Calculated properties

KAlSTe in Pmm2 / DFT-r2SCAN / heat of formation: -1.0 eV per atom
Co$_{2}$NiGe$_{6}$ in P$\bar{3}$m1, external pressure of 6 GPa / DFT (LDA) / change in cell volume: -3.705 %